First-principles data

crystal; space group; case; theory; remark; result
the gas-phase reaction Zr(NEtMe)4 + H2S → Zr(NEtMe)3(SH) + HNEtMe; -; -; PBE0-D3(BJ); not checked against measurements; "reaction enthalpy at 298 K -53.1 kJ/mol; reaction entropy at 298 K and 1 bar 27 J/(mol K)"
Ni1 Si2; Fm-3m, #225; free-standing 1.24 nm thick (111) film, slab of 12 atomic layers cleaved to leave Si 0.78 Å above the underlying Ni plane on each face, upper face carrying an ordered array of 8 Cl adatoms per nm²; RPBE on rescaled r2SCAN geometries; this method missed its lab check on elements' work functions; work function (mean of the top and bottom faces) 4.98 eV
wurtzite Al0.75Sc0.25N doped with Zr (6.25% of cation sites), charge-compensated by cation vacancies (2.08% of cation sites); -; σ = 0, single SQS configuration, Al32Sc12Zr3N48; r2SCAN+rVV10; -; "mean Born effective charge of Al (perpendicular to c) 2.65 e; mean Born effective charge of Al (along c) 2.76 e; mean Born effective charge of Sc (perpendicular to c) 3.01 e; mean Born effective charge of Sc (along c) 3.37 e; mean Born effective charge of Zr (perpendicular to c) 3.87 e; mean Born effective charge of Zr (along c) 4.64 e"
amorphous In-Zn oxide (In:Zn = 1:3); -; O atom (bonded to 4 Zn at 1.91 to 2.05 Å), defect-free, quenched sample 4; r²SCAN; "such values missed their lab check; a learned potential made the glass; the sign means little, as η is near 1"; "quadrupole coupling C_Q of ¹⁷O 2.70 MHz; field-gradient asymmetry η 0.90"
bond scission of adsorbed CH2NH2 that gives CH2* and NH2* on the Al-terminated (110) surface of Al3Ti; -; -; harmonic transition-state theory on rev-vdW-DF2; this method missed its lab check on barriers; "log10 of the forward rate constant in s⁻¹ (200 °C) 1.7; log10 of the forward rate constant in s⁻¹ (300 °C) 3.8; log10 of the forward rate constant in s⁻¹ (400 °C) 5.3; log10 of the backward rate constant in s⁻¹ (300 °C, per site at unit coverages) -4.2"
an uncharged 180° domain wall in an SnS-type monolayer of SnS; -; started on a row with an upper metal, two walls per 10 cells; r2SCAN+rVV10; "not checked against measurements; the wall may be at a saddle, and functionals differ widely"; "wall energy (negative if stripes are preferred) 58.39 meV/Å; wall width (from the steepest gradient between rows) 6.0 Å; peak polar displacement between the walls as a share of the uniform layer's 1"
the gas-phase dissociative ionization e⁻ + GaEt3 → GaEt2 + C2H5⁺ + 2 e⁻; -; -; CCSD(T)//ωB97X-D3(BJ); not checked against measurements; thermochemical threshold energy at 0 K 11.15 eV
initially clean Al(110) after adsorption of 17.8 S atoms per nm²; -; reaction S(g) → S(surface), simulation cell with a 0.90 nm² cross-section parallel to the surface; RPBE//r2SCAN+rVV10; "r2SCAN+rVV10 missed its lab check; a rebuilt layer, which a real surface needn't reach"; mean reaction energy (from zero up to this coverage) -4.41 eV
bare (101)-oriented anatase TiO2 substrate; -; ordered monolayer of the phosphonic acid C4H11O3P (R-PO(OH)2 → RPO3H* + H*, R = butyl, H* on a surface anion), 3.45 molecules/nm², 2 per cell; r2SCAN+rVV10 on rev-vdW-DF2 geometries; not checked against measurements; reaction energy per molecule (from the uncoated surface and the gas, negative if favourable) -2.65 eV
polar o-ZrO2 with 6.25% of the cations replaced by Mn and 3.12% of the O sites left vacant as compensation; -; σ = 0, single SQS configuration, Zr30Mn2O62; r2SCAN+rVV10; -; "density 5.867 g/cm³; effective polar phonon frequency 301 cm-1"
a-SiO2 (4.1 OH/nm²); -; "ZrCl4 adsorbed on a full inhibitor layer of (dimethylamino)trimethylsilane (bound by SiMe3(NMe2) + H* → SiC3H9* + C2H7N; 2.8 per nm²), cell footprint 1.45 nm²"; transition-state theory on rev-vdW-DF2//r2SCAN+rVV10; "not checked against measurements; one patch of a glass that a learned potential made; the slab has a lower form; with estimated vibrations"; log10 of the rate constant of molecular desorption in s⁻¹ (150 °C) 12.6
Al-doped monoclinic HfO2 (P21/c) with Al on 12.5% of cation sites and charge-compensating vacancies on 3.12% of O sites; -; epitaxially strained to the (111) plane of the polar phase at +2% biaxial strain, in its own lowest-energy orientation, single Hf28Al4O62 SQS; r²SCAN; "not checked against measurements; the monoclinic phase is strongly distorted"; "mean static permittivity (at fixed strain) 22.4; static permittivity normal to the film (at fixed strain, with its long axis at about 55° to the film's normal, its twofold axis at about 55° to the film's normal and the normal within its acute angle) 18.3; mean optical permittivity 4.29; lowest principal static permittivity (at fixed strain) 16.5; middle principal static permittivity (at fixed strain) 22.0; highest principal static permittivity (at fixed strain) 28.7"
cation-deficient rocksalt Al0.75Sc0.25N with 12.5% Si and 4.17% compensating vacancies on the cation sublattice; -; σ = 0, single SQS configuration, Al28Sc12Si6N48; r2SCAN+rVV10; this method missed its lab check; energy relative to the wurtzite phase 197.6 meV per formula unit
amorphous oxide with a metal composition of In:Ga:Zn = 3:2:1; -; "O atom (bonded to 1 In and 2 Ga; 3.56 Å from the defect) at an O vacancy holding one H (charge -1; as H on metal; the missing O was bonded to 2 In and 1 Zn; nearest metals In at 2.0 Å, Zn at 2.3 Å, In at 2.5 Å, Ga at 2.8 Å and Ga at 3.4 Å)"; r²SCAN; "not checked against measurements; a learned potential made the glass; it may ionize in a larger cell; metals trap two of the electrons, and in HSE06 such forms are almost never as stable as charge +1; without the cell's charged background, about 0.2 eV higher per unit of positive charge; with the core hole its sign may differ"; "initial-state O 1s binding-energy shift (relative to its element's mean in the defect-free film) -0.43 eV; initial-state O 1s binding-energy shift (relative to the same atom without the defect) 0.05 eV"
SiGe (F-43m) with Sb on 1.56% of the Ge sites (3.7×10²⁰ cm⁻³); -; ordered alloy, periodic array of neutral dopants, at the undoped r2SCAN lattice, no spin-orbit coupling; HSE06 on r2SCAN geometries; not checked against measurements; "energy of the conduction valley at L relative to the band edge (undoped host) 0.427 eV; change on doping in the energy of the conduction valley at L relative to the band edge 0.011 eV"
amorphous indium gallium oxide (3:1 In:Ga) with one O replaced by N; -; at an O site with original In–O bond lengths of 2.06, 2.07 and 2.10 Å; HSE06; "a learned potential made the glass; not checked against measurements, and a related check on crystals missed; a single hole may be bound too weakly; one site in one model"; effective correlation energy U 0.69 eV
oxygen vacancy near the GeO2/Ge(001) interface; -; depth 3.5 Å from interface 2 into amorphous GeO2, site bonded to 2 Ge, E_F at VBM(Ge), relative to gas-phase O2 molecules; HISS; "one site in one model; not checked against measurements"; "formation energy (charge +2) 5.45 eV; formation energy (charge +1) 5.03 eV; formation energy (charge 0) 4.24 eV; formation energy (charge -1) 5.45 eV; formation energy (charge -2) 7.02 eV"
amorphous oxide with a metal composition of In:Ga:Zn = 1:2:1; -; "O atom (bonded to 1 In, 1 Ga and 1 Zn; 3.79 Å from the defect) at interstitial H (charge -1; as H on metal; nearest metals Ga at 1.6 Å, Zn at 2.1 Å, Ga at 2.7 Å, Ga at 3.1 Å and Ga at 3.2 Å)"; r²SCAN; "not checked against measurements; a learned potential made the glass; usually not the lowest form at this charge; includes a lasting rearrangement of the glass; without the cell's charged background, about 0.2 eV higher per unit of positive charge; with the core hole its sign may differ"; "initial-state O 1s binding-energy shift (relative to its element's mean in the defect-free film) -0.85 eV; initial-state O 1s binding-energy shift (relative to the same atom without the defect) -0.14 eV"
third transition state in the aqueous oxidation of the Si-Si bond of SiH2(OH)-SiH(SiH3)2 (a cluster model of silicon) by H2O2; -; "3 further explicit waters, etchant at 1 mol/L, multistep oxidation; at this point: Si-O forms, Si-Si breaks, O-O breaks and H transfer"; ωB97M-V/SMD//B3LYP-D4; -; "Si-Si Wiberg bond order (bond to the leaving group) 0.65; intrinsic atomic orbital charge on the central Si 1.03 e; intrinsic atomic orbital charge on the leaving Si -0.02 e"
Ir1 La4 Mg1; F-43m, #216; crystal structure from r2SCAN; r²SCAN; -; mean Fermi velocity 1.83 ×10⁵ m/s
amorphous oxide with a metal composition of In:Ga:Zn = 10:1:1; -; "In atom (bonded to 5 O; 3.88 Å from the defect) at an O vacancy (charge 0; the missing O was bonded to 3 In; nearest metals In at 1.3 Å, In at 1.9 Å, In at 2.5 Å, In at 3.6 Å and In at 3.6 Å)"; HSE06 on r2SCAN geometries; "such values missed their lab check, which had only other elements; a learned potential made the glass; includes a lasting rearrangement of the glass"; quadrupole coupling C_Q of ¹¹⁵In 147 MHz
the aqueous cleavage of the B-N bond of B(OH)2-NHB(NH2)2 (a cluster model of boron nitride) by HF2⁻; -; 3 further explicit waters, etchant at 1 mol/L, associative path; r2SCAN-D4/SMD//B3LYP-D4; this method missed its lab check; "Gibbs energy barrier at 25 °C (largest rise from the reactants or any minimum reached first) 51.4 kJ/mol; log10 of the Eyring rate per bond in s⁻¹ (25 °C, 1 mol/L of etchant) 3.8"
non-crystalline In-Ga oxide of metal composition In:Ga = 1:5; -; O atom (bonded to 3 Ga at 1.83 to 1.99 Å), defect-free, melt-quenched sample 2; LAK on r2SCAN geometries; "such values missed their lab check; a learned potential made the glass"; quadrupole coupling C_Q of ¹⁷O 4.12 MHz
amorphous InGaZnO4 of low density (5.24 g/cm³); -; O atom (bonded to 1 In, 1 Ga and 1 Zn at 1.96 to 2.03 Å), defect-free, quenched sample 2; LAK on r2SCAN geometries; "such values missed their lab check; a learned potential made the glass"; quadrupole coupling C_Q of ¹⁷O -3.55 MHz
one Mo atom on suspended single-layer 1H-TaS2 containing one Ta vacancy; -; -; r2SCAN+rVV10 on rev-vdW-DF2 geometries; "this method missed its lab check; noisy, as this method makes the sheet falsely magnetic"; "binding energy (at its deepest site, against the free atom, positive if bound) 11.17 eV; energy relative to an adatom on the pristine sheet (at its deepest site) -7.36 eV"
polar o-Hf0.5Zr0.5O2 with 18.8% of the cations replaced by Sb and 4.69% of the O sites left vacant as compensation; -; fully relaxed, one Hf13Zr13Sb6O61 SQS, lowest unconstrained polarization switching pathway found for 32 f.u.; r2SCAN+rVV10; -; "volume per cation site (at the transition state) 34.24 Å³; calculated band gap (at the transition state) 2.8 eV"
transition structure for gas-phase silyl-group transfer between GeH4 and SiH4 to form GeH3SiH3 and H2; -; along the singlet reaction coordinate; ωB97X-D3(BJ); -; "H-H distance (forming bond) 1.14 Å; H-H Mayer bond order (forming bond) 0.27"
HCN adsorbed on Al/Ni-terminated NiAl(110); -; -; rev-vdW-DF2; -; "zero-point energy change on adsorption 0.05 eV; net Bader charge on the adsorbate -1.54 e; work function change on adsorption (one adsorbate per 0.94 nm²) -0.24 eV; highest harmonic wavenumber of the adsorbate 2913 cm-1"
(211)-oriented Co1 Si2 surface; Fm-3m, #225; -; rev-vdW-DF2; not checked against measurements; surface energy 2.1 J/m²
beta-Si3N4; -; Si_N-H_i associate, charge 0, on the N site with 3 Si at 1.73 to 1.74 Å, atom: Si with 1 H at 1.48 Å and 3 Si at 2.12 to 2.14 Å, part of the defect; r2SCAN ΔSCF; "such values missed their lab check; the frozen core may make Si's shifts 10 to 20% too large"; "core-level Si 2p binding-energy shift (relative to the perfect crystal) -3.96 eV; initial-state part of the Si 2p shift (relative to the perfect crystal) -3.43 eV; final-state (screening) part of the Si 2p shift (relative to the perfect crystal) -0.53 eV"
c-BN; -; V_B-V_N associate, charge +1, spin 1/2, about Cs symmetry, nucleus: N with 3 B at 1.52 Å, with the most spin; DD-PBE0 on HSE06 geometries; -; "isotropic ¹⁴N hyperfine coupling a 54.2 MHz; axial ¹⁴N hyperfine coupling b (A∥ = a + 2b) 33.4 MHz; quadrupole coupling eQVzz/h of ¹⁴N 2.38 MHz; net spin on the atom (in its Voronoi cell) 0.625 electrons"
bare RuAl(110); -; "C atom (in C2H6Al; bonded to 3 H and Al) of reacted AlMe2Cl (split into C2H6Al (on Ru) and Cl (on Al and Ru)), coverage 1.00 per nm²"; PBEsol ΔSCF on r2SCAN+rVV10 geometries; "its lab check passed, but had no case like this; other products may be lower"; core-level C 1s binding energy (from the Fermi level, calibrated to one measured line) 283.43 eV